Calculated properties

According to PBE0-D3(BJ)/SMD//B3LYP-D4, the aqueous cleavage of the Si-Si bond of SiHF-Si on an edge of a ten-atom cage cut from silicon and capped with H, as on a (100) face (a cluster model of silicon) by OH⁻ (3 further explicit waters, etchant at 1 mol/L, associative path) (remark: this method missed its lab check; the change with temperature is unreliable; rough, as its top isn't a saddle) has a decadic logarithm of the Eyring–Polanyi rate per bond in s⁻¹ at 80 °C with etchant at 1 mol dm⁻³ of 4.3.
At the r²SCAN level, tin at a substitutional site (Sn_Ru) in hcp Ru (remark: the same calculation in PBEsol missed its lab check) shows a P_min, lowest principal value of the elastic dipole tensor Pij (P > 0 for expansion) of 10.8 eV, a median of the three elastic dipole tensor eigenvalues (positive when the crystal tends to expand) of 10.8 eV and a largest principal value of the elastic dipole tensor (positive for lattice expansion) of 16.4 eV.
According to ωB97M-V//ωB97X-D3(BJ), the gas-phase fragmentation of HCOCl⁺ to O⁺ and neutral CHCl (remark: not checked against measurements; a ground state's spin is unsure) has an E_diss at 0 K of 10.19 eV.
At the r²SCAN molecular dynamics level, the recoil ejection of Ge from the surface of bare Ge(111), with adatoms and rest atoms (2×2) (kick along the outward normal to the Ge atom, which has 3 Ge-Ge bonds to the surface and lies 0.73 Å below the highest atom, 1.66 nm² cell at 0 K) (remark: this method missed its lab check on differences between elements' cohesive energies) shows a recoil energy at the ejection threshold of 5.92 eV and a threshold recoil energy as a multiple of the removal energy without relaxation of 1.11.